1. trigonal W2ZrC3 in P-3m1, in the Hf2ZrC3 lattice: GGA-PBE density of states N(E) averaged over approximately EF ± 0.2 eV 0.556 states/eV per atom